DFT (LDA) predicts that RbMgTlF4 (space group I4mm) (+2.4% biaxial strain in the (001) plane, other dimensions held) has a total energy per atom referenced to zero strain of 6.248 meV atom⁻¹ and a mean in-plane stress σ_∥ (positive = tensile) of 3.097 GPa.

PET-OMat-S (machine-learned potential) predicts that InGaAlN3 (space group P3m1) (-1% biaxial strain in the (11-20) plane) has a total energy per atom referenced to zero strain of 2.783 meV atom⁻¹ and a mean in-plane stress σ_∥ (positive = tensile) of -3.486 GPa.

SevenNet-0 (machine-learned potential) gives Ca2AuO2Br (space group R-3m) (-4.5% biaxial strain in the (0001) plane) a total energy per atom referenced to zero strain of 30.24 meV atom⁻¹ and a mean in-plane stress σ_∥ (positive = tensile) of -5.461 GPa.

DFT (LDA) predicts that LiLuNiSn (space group F-43m) (+2% biaxial strain in the (001) plane, other dimensions held) has a total energy per atom referenced to zero strain of 9.234 meV atom⁻¹ and a mean in-plane stress σ_∥ (positive = tensile) of 4.496 GPa.

DFT (r2SCAN) predicts that Mg3BN3 (space group P4/mmm) (+2.4% uniaxial strain along [001], other dimensions held) has a total energy per atom referenced to zero strain of 5.205 meV atom⁻¹ and a uniaxial tensile stress (negative in compression) of 6.386 GPa.

BEEF-vdW gives L12 Ag3In (+1% uniaxial strain along [111]) (remark: doubtful: the k-mesh, or the interpolation on it, may be too coarse) a total energy per atom referenced to zero strain of 0.006 meV atom⁻¹ and a uniaxial tensile stress (negative in compression) of 0.249 GPa.

SevenNet-0 (machine-learned potential) predicts that θ-Al2O3 (space group C2/m) (-1% uniaxial strain along [010]) has a total energy per atom referenced to zero strain of 0.930 meV atom⁻¹ and a uniaxial tensile stress (negative in compression) of -3.103 GPa.

bond-order (force field) gives cubic CdTe (-2% biaxial strain in the (110) plane) a total energy per atom referenced to zero strain of 5.509 meV atom⁻¹ and a mean in-plane stress σ_∥ (positive = tensile) of -1.297 GPa.

PBEsol+D3 predicts that Sb2S2Te (space group R-3m) (-0.75% biaxial strain in the (0001) plane) has a total energy per atom referenced to zero strain of 0.838 meV atom⁻¹ and a mean in-plane stress σ_∥ (positive = tensile) of -0.732 GPa.

DFT (PBEsol) predicts that YSc5WO12 (space group P1) (-1% biaxial strain in the (001) plane) has a total energy per atom referenced to zero strain of 2.137 meV atom⁻¹ and a mean in-plane stress σ_∥ (positive = tensile) of -2.998 GPa.

MS1 predicts that Al4As3Sb (space group Pmm2) (+0.5% biaxial strain in the (001) plane) has a total energy per atom referenced to zero strain of 0.415 meV atom⁻¹ and a mean in-plane stress σ_∥ (positive = tensile) of 0.551 GPa.

DFT (r2SCAN) predicts that RbMgBi (space group P4/nmm) (-2.25% biaxial strain in the (110) plane) has a total energy per atom referenced to zero strain of 5.602 meV atom⁻¹ and a mean in-plane stress σ_∥ (positive = tensile) of -1.173 GPa.

MACE-MPA-0 (machine-learned potential) predicts that Pt2Au3 (space group R-3m) (-2% biaxial strain in the (0001) plane) has a total energy per atom referenced to zero strain of 11.96 meV atom⁻¹ and a mean in-plane stress σ_∥ (positive = tensile) of -6.089 GPa.

PET-MAD-S 1.6 (machine-learned potential) predicts that In2AlGaSe4 (space group P1) (+0.8% biaxial strain in the (001) plane) has a total energy per atom referenced to zero strain of 2.099 meV atom⁻¹ and a mean in-plane stress σ_∥ (positive = tensile) of 0.495 GPa.

MACE-MPA-0 (machine-learned potential) gives alpha-MoB (+1.5% shear strain between [110] and [001]) a total energy per atom referenced to zero strain of 1.757 meV atom⁻¹ and a shearing stress of 3.608 GPa.

EAM (force field) gives WCo3Al2 (space group P4/mmm) (+1.5% biaxial strain in the (001) plane, other dimensions held) (remark: doubtful: it relaxed to a cell whose proportions differ from the given one's by over 8%) a total energy per atom referenced to zero strain of 5.488 meV atom⁻¹ and a mean in-plane stress σ_∥ (positive = tensile) of 4.159 GPa.

DFT (r2SCAN) gives BaPb3O4 (space group I4mm) (+1.5% uniaxial strain along [100], other dimensions held) a total energy per atom referenced to zero strain of 1.679 meV atom⁻¹ and a uniaxial tensile stress (negative in compression) of 1.664 GPa.

DFT (PBEsol) predicts that MgZrIrIn (space group F-43m) (+1.5% biaxial strain in the (001) plane) has a total energy per atom referenced to zero strain of 2.454 meV atom⁻¹ and a mean in-plane stress σ_∥ (positive = tensile) of 1.634 GPa.

MACE-MPA-0 (machine-learned potential) predicts that BaMg2O3 (space group Immm) (-1.5% biaxial strain in the (010) plane) has a total energy per atom referenced to zero strain of 3.220 meV atom⁻¹ and a mean in-plane stress σ_∥ (positive = tensile) of -2.633 GPa.

DFT (r2SCAN) predicts that HgZn4SeTe4 (space group Cm) (+1.5% biaxial strain in the (001) plane, other dimensions held) has a total energy per atom referenced to zero strain of 4.271 meV atom⁻¹ and a mean in-plane stress σ_∥ (positive = tensile) of 1.547 GPa.

PET-MAD-S 1.6 (machine-learned potential) gives C54 TiGe2 (+0.5% biaxial strain in the (001) plane) a total energy per atom referenced to zero strain of 0.317 meV atom⁻¹ and a mean in-plane stress σ_∥ (positive = tensile) of 0.656 GPa.

DFT (PBEsol) gives Ba5SSe4 (space group Immm) (+0.8% uniaxial strain along [010]) a total energy per atom referenced to zero strain of 0.604 meV atom⁻¹ and a uniaxial tensile stress (negative in compression) of 0.691 GPa.

AM05 gives KBr2 (space group C2/m) (+4.5% biaxial strain in the (100) plane, other dimensions held) a total energy per atom referenced to zero strain of 11.52 meV atom⁻¹ and a mean in-plane stress σ_∥ (positive = tensile) of 0.851 GPa.

PET-OMat-S (machine-learned potential) gives rock-salt CdO (-1.6% uniaxial strain along [001]) a total energy per atom referenced to zero strain of 1.275 meV atom⁻¹ and a uniaxial tensile stress (negative in compression) of -1.873 GPa.

DFT (LDA) predicts that Sc2S2Se (space group Immm) (-1% uniaxial strain along [001]) has a total energy per atom referenced to zero strain of 0.507 meV atom⁻¹ and a uniaxial tensile stress (negative in compression) of -0.672 GPa.

DFT (r2SCAN) gives InGa2N3 (space group I-4m2) (+3% uniaxial strain along [001], other dimensions held) a total energy per atom referenced to zero strain of 8.557 meV atom⁻¹ and a uniaxial tensile stress (negative in compression) of 7.327 GPa.

rSCAN gives TaIrGe (space group F-43m) (-1% biaxial strain in the (110) plane) a total energy per atom referenced to zero strain of 4.309 meV atom⁻¹ and a mean in-plane stress σ_∥ (positive = tensile) of -3.794 GPa.

DFT (r2SCAN) predicts that CaHgI2 (space group R-3m) (+4.5% biaxial strain in the (11-20) plane) has a total energy per atom referenced to zero strain of 8.135 meV atom⁻¹ and a mean in-plane stress σ_∥ (positive = tensile) of 0.607 GPa.

r2SCAN+D3(BJ) predicts that LuBrI2 (space group P21/m) (-0.75% biaxial strain in the (010) plane) has a total energy per atom referenced to zero strain of 0.265 meV atom⁻¹ and a mean in-plane stress σ_∥ (positive = tensile) of -0.158 GPa.

hybrid DFT (HSE06) predicts that In7P2As3Sb2 (space group R3m) (-2.25% uniaxial strain along [1-100]) has a total energy per atom referenced to zero strain of 3.902 meV atom⁻¹ and a uniaxial tensile stress (negative in compression) of -1.767 GPa.

PET-OMat-S (machine-learned potential) gives CdSnZn2Te4 (space group C2/m) (+3% biaxial strain in the (010) plane, other dimensions held) a total energy per atom referenced to zero strain of 14.57 meV atom⁻¹ and a mean in-plane stress σ_∥ (positive = tensile) of 2.572 GPa.

DFT (r2SCAN) gives Ag2HgGeTe4 (space group I-4) (+0.75% biaxial strain in the (001) plane) a total energy per atom referenced to zero strain of 0.417 meV atom⁻¹ and a mean in-plane stress σ_∥ (positive = tensile) of 0.271 GPa.